DFT results

compound  symmetry  system  functional  remark  highest optical phonon frequency at Γ [cm-1]
TiWSeTe3  P3m1, No. 156  at 3 GPa  rev-vdW-DF2  without LO-TO splitting  312